First-principles data

r²SCAN gives Sb_As in orthorhombic Rb₂GeAs₂ (space group Ibam) (on 1 of 12 sublattice sites) a substitution energy E_sub of 0.3 eV. r²SCAN predicts that Cd_Zn (14-fold site) in monoclinic LaPd₄Zn₈ (space group C2/m) (on 1 of 16 sublattice sites) has a substitution energy E_sub of 0.1 eV. PET-OMat-S (machine-learned potential) predicts that Sb_Se (next to 1 Mo and 2 Ti) in a sheet of Ti₂ZrMoSe₈ (on 1 of 16 sublattice sites) has a substitution energy E_sub of 1.5 eV. GGA-PBEsol predicts that Co_Fe (site 4 of 4) in cubic Fe₁₅Ni (space group Pm-3m) (on 1 of 30 sublattice sites) has a substitution energy E_sub of 0.0 eV. GGA-PBEsol predicts that Cu_Ca in sodalite-type Ca₄Al₆O₁₃ (on 1 of 8 sublattice sites) has a substitution energy E_sub of 6.7 eV. HSE gives Pt_Ag (11-fold site) in hexagonal Au₂Ag₇ (space group P-62m) (on 1 of 21 sublattice sites) a substitution energy E_sub of -0.1 eV. rev-vdW-DF2 predicts that Cu_Zn (3-fold site) in triclinic Ca₃RhZn₃ (space group P-1) (on 1 of 12 sublattice sites) (remark: doubtful: it includes the strain energy of another functional's geometry) has a substitution energy E_sub of 0.7 eV. optPBE-vdW predicts that As_Te (site 5 of 5) in trigonal ordered Hf₀.₂Ti₀.₈Te₂ (space group P-3m1) (on 1 of 30 sublattice sites) (remark: doubtful: it includes the strain energy of another functional's geometry) has a substitution energy E_sub of 0.7 eV.